Simulation summary

anti-CdCl2-type Cs₂O was studied in PBEsol, where its lowest optical phonon at the zone centre (negative if imaginary) equals 49.56 cm⁻¹, its mean electronic relative permittivity equals 4.603 and its long-wavelength refractive index (mean over directions) equals 2.145.

Sn2GeTe3 in P-3m1 was studied in LDA, where its volume equals 28.3 Å³/atom.